We ran PBEsol+D3(BJ) on a 2D sheet of strontium dithionate (R3) (layer number N = 1) and found that its ionisation energy is 8.0 eV.
We ran TASK on a 2D sheet of titanium dibromide and found that its ionisation energy is 4.3 eV.
We ran HSEsol+SOC on a (101)-oriented LaZnPO surface (P4/nmm) (7.3 Å thick film) and found that its ionisation energy is 3.3 eV.
We ran HSE06 on a (100)-oriented Zn4O3S surface (I-42m) (7.2 Å thick film) and found that its ionisation energy is 5.1 eV.
We ran MVS on the (11-20) surface plane of yttrium gold silicide YAuSi (P63mc) (4.3 Å thick film) and found that its ionisation energy is 4.4 eV.
When the (010) surface of K2AgAuS2 (C2/m) (9.5 Å film) is calculated with TASK, the ionisation energy is 4.3 eV.
We ran r2SCAN+D3(BJ) on the (001) surface plane of Sr2Sn intermetallic (Pnma) (15.0 Å thick film) and found that its ionisation energy is 2.6 eV.
When the (010) surface plane of silver manganese fluoride Ag3MnF7 (Cm) (7.1 Å thick film) is calculated with PBEsol, the ionisation energy is 6.7 eV.